Simulation summary

At the harmonic transition-state theory on optB88-vdW//rev-vdW-DF2 level, the transfer of one hydrogen atom from CH3CH2OH* to the surface, leaving CH2CH2OH*, on Ru(0001) initially covered with 1.9 EtCp groups/nm² (surface cell area 1.59 nm²) (remark: the same calculation in rev-vdW-DF2 missed its lab check on clean surfaces' barriers) shows a 200 °C forward rate constant, log10(k/s⁻¹) of 2.9, a 300 °C forward rate constant, log10(k/s⁻¹) of 4.5, a 400 °C forward rate constant, log10(k/s⁻¹) of 5.7 and a lg(k_rev/s⁻¹) at 300 °C, site-normalised, unit coverages of 3.6.
At the harmonic transition-state theory on optB88-vdW//rev-vdW-DF2 level, the reaction CH3NC(CH3)NC* → CH3CNCH3* + CN* on Al/Ni-terminated NiAl(110) (remark: the same calculation in rev-vdW-DF2 missed its lab check on barriers) shows a 200 °C forward rate constant, log10(k/s⁻¹) of 5.0, a 300 °C forward rate constant, log10(k/s⁻¹) of 6.3, a 400 °C forward rate constant, log10(k/s⁻¹) of 7.2 and a lg(k_rev/s⁻¹) at 300 °C, site-normalised, unit coverages of 7.0.
According to harmonic transition-state theory on r²SCAN+rVV10//rev-vdW-DF2, the reaction CCHCHC(O)CHC* → CHCHC* + CCHCO* on Rh(111) (remark: the same calculation in rev-vdW-DF2 missed its lab check on barriers; the slab's lower magnetic state isn't used) has a 200 °C forward rate constant, log10(k/s⁻¹) of 3.4, a 300 °C forward rate constant, log10(k/s⁻¹) of 5.2, a 400 °C forward rate constant, log10(k/s⁻¹) of 6.5 and a lg(k_rev/s⁻¹) at 300 °C, site-normalised, unit coverages of 4.8.
At the harmonic transition-state theory on rev-vdW-DF2 level, the reaction AlH3I* → AlH3* + I* on Cu(111) (remark: this method missed its lab check on barriers; a bond is so stretched that an adsorbate may be little more than its pieces) shows a 200 °C forward rate constant, log10(k/s⁻¹) of 11.1, a 300 °C forward rate constant, log10(k/s⁻¹) of 11.4 and a 400 °C forward rate constant, log10(k/s⁻¹) of 11.6.
According to harmonic transition-state theory on rev-vdW-DF2, the reaction SiHCl* → SiCl* + H* on Ru/Si-terminated CsCl-type RuSi(110) (remark: this method missed its lab check on barriers) has a 200 °C forward rate constant, log10(k/s⁻¹) of 10.5, a 300 °C forward rate constant, log10(k/s⁻¹) of 11.0, a 400 °C forward rate constant, log10(k/s⁻¹) of 11.3 and a lg(k_rev/s⁻¹) at 300 °C, site-normalised, unit coverages of 10.5.
At the harmonic transition-state theory on r²SCAN+rVV10//rev-vdW-DF2 level, MoN(CO)(a) → Mo(CO)(a) + N(a) on the Mo(110) facet (remark: the same calculation in rev-vdW-DF2 missed its lab check on barriers) shows a 200 °C forward rate constant, log10(k/s⁻¹) of 6.4, a 300 °C forward rate constant, log10(k/s⁻¹) of 7.5, a 400 °C forward rate constant, log10(k/s⁻¹) of 8.3 and a lg(k_rev/s⁻¹) at 300 °C, site-normalised, unit coverages of 11.4.
At the harmonic transition-state theory on RPBE//rev-vdW-DF2 level, the decomposition of chemisorbed or physisorbed AlBr2 to surface-bound AlBr and Br on Al/Sc-terminated Al3Sc(111) shows a 200 °C forward rate constant, log10(k/s⁻¹) of 11.6, a 300 °C forward rate constant, log10(k/s⁻¹) of 11.8, a 400 °C forward rate constant, log10(k/s⁻¹) of 11.9 and a lg(k_rev/s⁻¹) at 300 °C, site-normalised, unit coverages of 10.2.
At the harmonic transition-state theory on optB88-vdW//rev-vdW-DF2 level, the dissociation of adsorbed CHCCH into adsorbed CHCC and H on Mo/Si-terminated tetragonal MoSi2(110) (remark: the same calculation in rev-vdW-DF2 missed its lab check on barriers; a much lower path may exist) shows a 200 °C forward rate constant, log10(k/s⁻¹) of -2.3, a 300 °C forward rate constant, log10(k/s⁻¹) of 0.7, a 400 °C forward rate constant, log10(k/s⁻¹) of 2.8 and a lg(k_rev/s⁻¹) at 300 °C, site-normalised, unit coverages of 6.1.
At the harmonic transition-state theory on RPBE//rev-vdW-DF2 level, the decomposition of TiNCl* to TiN* and Cl* on the N/Ti-terminated (100) surface of TiN shows a 200 °C forward rate constant, log10(k/s⁻¹) of -0.9, a 300 °C forward rate constant, log10(k/s⁻¹) of 1.4, a 400 °C forward rate constant, log10(k/s⁻¹) of 3.1 and a lg(k_rev/s⁻¹) at 300 °C, site-normalised, unit coverages of 10.7.
According to harmonic transition-state theory on r²SCAN+rVV10//rev-vdW-DF2, the dissociation of adsorbed ZnF into adsorbed Zn and F on Ir(111) (remark: the same calculation in rev-vdW-DF2 missed its lab check on barriers) has a 200 °C forward rate constant, log10(k/s⁻¹) of 2.1, a 300 °C forward rate constant, log10(k/s⁻¹) of 3.7, a 400 °C forward rate constant, log10(k/s⁻¹) of 4.9 and a lg(k_rev/s⁻¹) at 300 °C, site-normalised, unit coverages of 11.5.
According to harmonic transition-state theory on RPBE//rev-vdW-DF2, the reaction Al(N(CH3)2)F2* → Al(N(CH3)2)F* + F* on Al-terminated γ-TiAl(110) has a 200 °C forward rate constant, log10(k/s⁻¹) of 6.7, a 300 °C forward rate constant, log10(k/s⁻¹) of 7.8, a 400 °C forward rate constant, log10(k/s⁻¹) of 8.6, a lg(k_rev/s⁻¹) at 300 °C, site-normalised, unit coverages of 11.6 and a log10 γ at 300 °C, γ = reaction probability per gas-surface collision of 0.0.
According to harmonic transition-state theory on r²SCAN+rVV10//rev-vdW-DF2, the reaction TaCp(CO)4* + H* → Ta(CO)4* + CpH* on Si-terminated TaSi2(10-12) (remark: the same calculation in rev-vdW-DF2 missed its lab check on barriers; the surface itself rearranges; a lower path, on which other bonds change too, may exist; DFT didn't follow the whole path) has a log₁₀(k1/s⁻¹), forward step, per site with θ = 1 for each adsorbed reactant, T = 200 °C of -5.3, a log₁₀(k1/s⁻¹), forward step, per site with θ = 1 for each adsorbed reactant, T = 300 °C of -2.0, a log₁₀(k1/s⁻¹), forward step, per site with θ = 1 for each adsorbed reactant, T = 400 °C of 0.3 and a lg(k_rev/s⁻¹) at 300 °C, site-normalised, unit coverages of -7.8.
According to harmonic transition-state theory on rev-vdW-DF2, the reaction SiCl2N(CH3)2* → SiClN(CH3)2* + Cl* on Ni-terminated δ-Ni2Si(100) (axes b < a < c) (remark: this method missed its lab check on barriers) has a 200 °C forward rate constant, log10(k/s⁻¹) of 10.5, a 300 °C forward rate constant, log10(k/s⁻¹) of 10.8, a 400 °C forward rate constant, log10(k/s⁻¹) of 11.1 and a lg(k_rev/s⁻¹) at 300 °C, site-normalised, unit coverages of 9.0.
According to harmonic transition-state theory on RPBE//rev-vdW-DF2, IrAl(110), Al/Ir-terminated: cyclo[C(CHCH2)CHCHCHCH]* → cyclo[C(CCH2)CHCHCHCH]* + H* has a 200 °C forward rate constant, log10(k/s⁻¹) of 2.6, a 300 °C forward rate constant, log10(k/s⁻¹) of 4.5, a 400 °C forward rate constant, log10(k/s⁻¹) of 5.8 and a lg(k_rev/s⁻¹) at 300 °C, site-normalised, unit coverages of 7.0.
At the harmonic transition-state theory on r²SCAN+rVV10//rev-vdW-DF2 level, CH3OH_ads → CH3_ads + OH_ads on Mo2N(001) (β phase, Mo/N surface termination) (remark: the same calculation in rev-vdW-DF2 missed its lab check on barriers; may include the slab's own magnetism) shows a 200 °C forward rate constant, log10(k/s⁻¹) of 1.3, a 300 °C forward rate constant, log10(k/s⁻¹) of 3.4, a 400 °C forward rate constant, log10(k/s⁻¹) of 4.8, a lg(k_rev/s⁻¹) at 300 °C, site-normalised, unit coverages of -7.0 and a log10 γ at 300 °C, γ = reaction probability per gas-surface collision of -3.7.
At the harmonic transition-state theory on r²SCAN+rVV10//rev-vdW-DF2 level, the reaction of adsorbed SiCl with adsorbed H to form adsorbed HCl and adsorbed Si on tungsten (110) (remark: the same calculation in rev-vdW-DF2 missed its lab check on barriers; only an estimate, as no saddle converged) shows a log₁₀(k1/s⁻¹), forward step, per site with θ = 1 for each adsorbed reactant, T = 200 °C of -13.1, a log₁₀(k1/s⁻¹), forward step, per site with θ = 1 for each adsorbed reactant, T = 300 °C of -8.4, a log₁₀(k1/s⁻¹), forward step, per site with θ = 1 for each adsorbed reactant, T = 400 °C of -5.1 and a lg(k_rev/s⁻¹) at 300 °C, site-normalised, unit coverages of 7.0.